| compound | space group | system | method | remark | result |
|---|---|---|---|---|---|
| bare Ru(0001) surface | - | reaction [C2H3O2]* + Ru(chd)(CO)3 → [C2H3O2]Ru(chd)(CO)2* + CO (Ru(chd)(CO)3 = tricarbonyl(1,3-cyclohexadiene)ruthenium) at a full inhibitor layer of acetic acid (bound by AcOH → C2H3O2* + ½ H2; 7.6 per nm²), surface cell area 1.57 nm² | r2SCAN+rVV10 | not checked against measurements | energy change of reaction from isolated reactants to adsorbed products 1.32 eV; reaction energy from the separated reactants to the separated products 1.47 eV |
| dried non-crystalline SiO$_2$ featuring exposed, strained Si sites and free OH groups at an areal density of 1.4 nm⁻² | - | reaction AsH3 → AsH2* + H* (with the H going to the surface's O, opening one of the surface's Si-O bonds), surface cell area 1.45 nm² | rev-vdW-DF2//r2SCAN+rVV10 | not checked against measurements; one patch of a glass that a learned potential made; the slab has a lower form | energy change of reaction from isolated reactants to adsorbed products -1.17 eV |
| adsorption of WF$_6$ on bare hexagonal La$_2$O$_3$(0001) | - | non-dissociative adsorption, θ = 0.83 nm⁻² | r2SCAN+rVV10 | a bond of the surface opens | surface preparation energy (distortion to the adsorption geometry) 3.72 eV; deformation energy of the adsorbate 4.71 eV; adsorbate-slab interaction energy, excluding deformation energies -11.24 eV; change in nonlocal dispersion energy on adsorption -0.41 eV |
| a-InGaZnO (In:Ga:Zn = 2:1:2) | - | O atom (neighbours Ga at 1.86 Å (which has 4 O), Ga at 2.04 Å (5 O), Zn at 2.12 Å (4 O), In at 2.24 Å (6 O)), pristine structure from quench run 2, 1 eV line broadening, absolute energy scale set by the measured peak of ZnO | r2SCAN with a full core hole | not checked against measurements; a learned potential made the glass | cross section at the 1st of 2 maxima in the O K-edge NEXAFS spectrum 1.37 Mb; O K-edge absorption cross section at the 2nd of 2 peaks 0.51 Mb |
| pristine Ir(111) | - | N atom (bonded to H and 2 C, and to Ir of the surface) of intact adsorbed HNMe2, areal coverage of 0.98 per square nanometer | PBEsol ΔSCF on r2SCAN+rVV10 geometries | not checked against measurements | core-level N 1s binding-energy shift (relative to N bonded to H and 2 C in gaseous HNMe2, after adding the adsorbate-free surface's work function) 0.67 eV |
| Ni(cyclo[C(CHCH3)CHCHCHCH])(EtCp) adsorbed on Ni(111) | - | - | rev-vdW-DF2 | - | nearest-neighbor distance from adsorbate Ni to surface Ni 2.30 Å; nearest surface Ni distance from adsorbate C 1.97 Å; maximum C-C bond length within the adsorbate 1.54 Å; d_Ni–C of the adsorbed species 2.07 Å; length of the longest Ni-H bond within the adsorbed species 1.77 Å; length of the longest C-H bond within the adsorbed species 1.16 Å |
| clean RuAl(110) | - | C atom (bonded to 2 H and C, and to 2 Ru of the surface) of intact adsorbed C2H4, areal coverage of 1.00 per square nanometer | r2SCAN ΔSCF on r2SCAN+rVV10 geometries | not checked against measurements | vacuum-referenced C 1s binding-energy shift (work function of the adsorbate-free surface added) vs. gas-phase C$_2$H$_4$ (C bonded to 2 H and C) -1.63 eV; initial-state (IS) contribution to the C 1s core-electron binding energy (CEBE) shift from C coordinated by 2 H and one C in gaseous C$_2$H$_4$, corrected by adding the adsorbate-free substrate's work function 1.91 eV; final-state relaxation component of the C 1s chemical shift referenced to C bonded to 2 H and C in the free C$_2$H$_4$ molecule after adding the work function of the surface without the adsorbate -3.54 eV |
| diamond cubic Si | Fd-3m | Ga on Si's site next to In on Si's site, in its lowest form at each charge | HSE06 | the pair may not be bound | (1-/2-) thermodynamic transition level above the valence band edge 1.10 eV; shift per unit pressure of the (-1/-2) defect level measured from the valence band edge, E$_T$ − E$_V$ -3 meV/GPa; pressure derivative of the (-1/-2) level depth below the conduction-band minimum -15 meV/GPa |
| layered hexagonal GaN doped with 8.33 cat% Dy, held flat | - | fully relaxed Ga$_{44}$Dy$_4$N$_{48}$ supercell, one special quasi-random structure | r2SCAN+rVV10 | not checked against measurements | total energy difference with respect to the wurtzite phase 419.5 meV per formula unit |
| a shorted capacitor of wurtzite Al0.67Sc0.33N (0001) between Ti-ended TiN(111) electrodes | - | 8 cation planes thick, ordered alloy with zigzag chains of the rarer cation, rock-salt TiN strained to fit the film, abrupt single-domain model, with 1/3 N removed for each outermost cation at its top interface, polarized away from the top interface, planes counted from the interface that the polarization points away from | r2SCAN+rVV10 | not checked against measurements; the electrode is strained by up to 5.6% | DOS(E$_F$) of cation plane 7 0.0071 per eV per cation; DOS(E$_F$) of cation plane 8 0.022 per eV per cation |
| gaseous GeCl3(OSiH3)⁺ | - | doublet, cation of: trichloro(siloxy)germane | ωB97X-D3(BJ) | the ion is at best metastable | shortest center-to-ligand Ge-Cl distance 2.066 Å; maximum Ge–Cl distance (central atom to ligand) 2.252 Å; interatomic distance d(Ge-O) 1.751 Å; smallest ∠(Cl–Ge–Cl) 107 °; widest Cl–Ge–Cl angle 117 °; smallest angle between Ge–Cl and Ge–O bonds at the same Ge atom 97 ° |
| low-density non-crystalline InGaZnO$_4$ (mass density 4.75 g/cm³) | - | O atom (bonded to 1 In and 2 Zn; 3.57 Å from the defect) at an O vacancy holding one H (charge -1; as H on metal; the missing O was bonded to 1 In, 1 Ga and 1 Zn; nearest metals In at 2.0 Å, Zn at 2.0 Å, Ga at 2.0 Å, Ga at 3.0 Å and Zn at 3.7 Å) | r2SCAN | such values missed their lab check; a learned potential made the glass; it may ionize in a larger cell; metals trap two of the electrons, and in HSE06 such forms are almost never as stable as charge +1 | ¹⁷O quadrupolar coupling constant C_Q 5.63 MHz; quadrupole asymmetry parameter η 0.36 |